DFT-r2SCAN predicts that Ta<sub>4</sub>NbTe<sub>4</sub> (I4/m, tetragonal) (remark: doubtful: it relaxed to a cell whose proportions differ from the given one's by over 8%) has an elastic constant C<sub>33</sub> of 127.8 GPa, an elastic constant C<sub>44</sub> of 34.57 GPa, a maximum zone-centre phonon frequency ω<sub>max</sub> of the modelled cell of 264.3 cm⁻¹, a ΔH<sub>mix</sub> relative to Nb<sub>5</sub>Te<sub>4</sub> (I4/m) and Ta<sub>5</sub>Te<sub>4</sub> (I4/m) of 14.51 meV per atom, a Poisson's ratio (Hill) of 0.277 and a polycrystalline longitudinal elastic wave velocity v<sub>l</sub> of 3.151 km/s.
HISS+SOC gives the (010) surface of InGa<sub>4</sub>AlSb<sub>6</sub> (Cm, monoclinic) (19.6 Å film) a CBM depth below vacuum of 3.72 eV.